Computed values

- ordered Ga₀.₄Al₀.₆ in R3̄m, Sn at the Al position (Sn_{Al}) (next to 6 Al and 6 Ga), 1 in 21: HSE06 substitution energy 0.61 eV
- IrCoPbO6 in P312, neutral Cu interstitial, 27-atom cell: r2SCAN+rVV10 spin polarization around the Fermi energy -12.47 %, total magnetic moment per cell 5.355 μB, largest local magnetic moment (spin contribution) 0.647 μB
- Ag2CdGeTe4 in I-4, neutral Ag vacancy (site 1 of 2), 32-atom cell, from the pure elements: LDA (remark: doubtful: it includes the strain energy of another functional's geometry) ΔEf 0.74 eV
- BaNb₇O₉ in P4/mmm: PBEsol+DMFT largest persistent d-electron local moment in the paramagnet 0.116 μB, largest instantaneous d-shell magnetic moment 1.579 μB
- ordered Ga₀.₂Al₀.₈As₀.₈Sb₀.₂ in C2: PBEsol volume per atom 24.0 Å³/atom
- Pt₃Ag₅ in P4/mmm, (110) surface, 7.9 Å film: PBEsol electronic DOS in a window of about ±0.2 eV centered on the Fermi energy 0.688 states/eV per atom
- CaPb2O2Cl2, neutral Cl vacancy in a sheet, 35-atom cell: HISS computed maximum gap around the Fermi energy 2.868 eV, computed E_LUMO − E_HOMO 1.193 eV, total magnetic moment per cell 1 μB, largest local magnetic moment (spin contribution) 0.100 μB
- In6GaAlN8 in P3m1, neutral N vacancy (site 3 of 4), 32-atom cell, from the pure elements: PET-OMat-S (machine-learned potential) ΔEf 1.27 eV
- Mo₃Al₂C in P4₁32: HSE06 (remark: doubtful: it includes the strain energy of another functional's geometry) formation energy from the elements -0.19 eV per atom
- Pd₂Si in P31m, Cu at the Pd position (Cu_{Pd}) (4-fold site), 1 in 18: r2SCAN a-axis lattice constant 6.463 Å, unit cell dimension c 3.479 Å, doped-site bond distance d_avg, averaged over the 4 nearest neighbours 2.438 Å, relative change in volume per atom -0.704 %
- Hf₅ZrC₃N₃ in Amm2: LDA (remark: doubtful: it includes the strain energy of another functional's geometry) formation energy from the elements -1.64 eV per atom
- HfZrBi in I4mm, (110) surface, 10.6 Å film: r2SCAN+SOC (remark: doubtful: it includes the strain energy of another functional's geometry) surface energy σ 1.26 J/m2
- SiSn in P3m1, neutral Si vacancy (site 1 of 4), 32-atom cell: r2SCAN average outward relaxation of the first-neighbor shell around the defect -0.173 Å, maximum displacement of a host atom from its unrelaxed position 0.381 Å
- Fe₂Pd₇ in Fmmm: optPBE-vdW magnetization M 0.96 μ_B/atom
- Co₅Ga₆ in Immm: PBEsol formation energy from the elements -0.34 eV per atom
- ordered Mn₃Si₁.₅Ge₀.₅ in R3m: PBEsol electronic DOS in a window of about ±0.4 eV centered on the Fermi energy 0.962 states/eV per atom, spin polarization around the Fermi energy 37.80 %, largest local magnetic moment (spin contribution) 0.994 μB, Mn₃Ge₂–Mn₃Si₂ mixing energy (R3̄m endmembers as reference) -0.317 meV atom⁻¹